GGA-PBEsol gives SrPbHf2O6 (P4/mmm) (remark: doubtful) a mean electron effective mass of 0.46 electron masses.
GLLB-SC gives ordered Mg0.75Cd0.25O (Cm) a mean electron effective mass of 0.41 electron masses.
GGA-PBE gives BeZn3Hg3S7 (R3m) a mean electron effective mass of 0.10 electron masses.
GGA-PBE gives HfZr2TiO8 (I-4) (+1% uniaxial strain along [001]) a mean electron effective mass of 2.84 electron masses.